monoclinic BaAs2 in C2/c, #15 / r²SCAN / ΔHf -0.92 eV atom⁻¹
K2LiYI6 in R3 / r²SCAN / ΔHf -1.75 eV atom⁻¹
orthorhombic BeHg2Te3 in Cmc2_1, #36 / MACE-MPA-0+D3(BJ) (machine-learned potential) / ΔHf -0.15 eV atom⁻¹
trigonal La2Rh in P-3m1, #164 / rev-vdW-DF2 / ΔHf -0.49 eV atom⁻¹
trigonal W5TaN6 in P3m1, #156 / HSE06 / ΔHf -0.05 eV atom⁻¹
Al2InGa2As5 in Cm / PET-OMAD-S (machine-learned potential) / ΔHf -0.33 eV atom⁻¹
CuGa3As2Se2 in P-4m2 / PBEsol+D3(BJ) / ΔHf -0.32 eV atom⁻¹
tetragonal SrZn2GaSi in I4mm, #107 / PET-OMat-S (machine-learned potential) / ΔHf -0.35 eV atom⁻¹
orthorhombic Mg3Rh2Ir in Cmmm, #65 / AM05 / ΔHf -0.28 eV atom⁻¹
orthorhombic Ti2VPd3Ge3 in Amm2, #38 / LDA (remark: not the ground state; doubtful: it includes the strain energy of another functional's geometry) / ΔHf -0.59 eV atom⁻¹
monoclinic Li3PSSe3 in Cm, #8 / HSE06 / ΔHf -0.91 eV atom⁻¹
tetragonal Mg5OSe4 in I-4m2, #119 / HSE06 / ΔHf -1.58 eV atom⁻¹
BaPd2 in P6/mmm / GGA-PBEsol / ΔHf -0.40 eV atom⁻¹
monoclinic CrAgTe4 in P2/m, #10 / LDA (remark: not the ground state; doubtful: it includes the strain energy of another functional's geometry) / ΔHf 0.04 eV atom⁻¹
hexagonal Ru2N in P6_3/mmc, #194 / r²SCAN / ΔHf 0.37 eV atom⁻¹
tetragonal MgTiTa in P4/nmm, #129 / HSE06 (remark: doubtful: it includes the strain energy of another functional's geometry) / ΔHf 0.07 eV atom⁻¹
triclinic YInSiGeO7 in P1, #1 / HSE06 / ΔHf -2.53 eV atom⁻¹
tetragonal YPdAuAg in I-4m2, #119 / r²SCAN / ΔHf -0.63 eV atom⁻¹
CuTlTe2 in I-42d / HSE06 (remark: doubtful: it includes the strain energy of another functional's geometry) / ΔHf -0.23 eV atom⁻¹; vs lab value: CuTlTe2 (phase not stated): formation enthalpy -72.6 kJ/mol (298 K, EMF)
tetragonal BaCdIn3 in I4mm, #107 / GGA-PBEsol / ΔHf -0.40 eV atom⁻¹
Zr5In in P-62m / PET-OMat-S (machine-learned potential) / ΔHf -0.11 eV atom⁻¹
tetragonal HgCd3Te4 in I-42m, #121 / LDA / ΔHf -0.31 eV atom⁻¹
hexagonal ScAuO2 in P6_3/mmc, #194 / optB88-vdW / ΔHf -2.53 eV atom⁻¹
PtAuAg2 in P-6m2 / r2SCAN+SOC (remark: doubtful: it includes the strain energy of another functional's geometry) / ΔHf -0.05 eV atom⁻¹
tetragonal B4PAsSb2 in I-42m, #121 / TM / ΔHf 0.16 eV atom⁻¹
orthorhombic ScAl3AsS3 in Immm, #71 / LDA / ΔHf -0.92 eV atom⁻¹
rhombohedral LuAlB2O6 in R-3, #148 / r²SCAN / ΔHf -3.15 eV atom⁻¹
monoclinic K4AuICl2 in P2/m, #10 / rev-vdW-DF2 / ΔHf -1.56 eV atom⁻¹
rhombohedral Ti4C3 in R3m, #160 / HSE06 (remark: doubtful: it includes the strain energy of another functional's geometry) / ΔHf -0.90 eV atom⁻¹
Mg2LiGaS4 in I-42m / HSE06 / ΔHf -1.34 eV atom⁻¹
Ta2Pt in I4/mcm / r2SCAN+rVV10 / ΔHf -0.47 eV atom⁻¹
trigonal BaIr2O6 in P-31m, #162 / MACE-MPA-0 (machine-learned potential) / ΔHf -1.44 eV atom⁻¹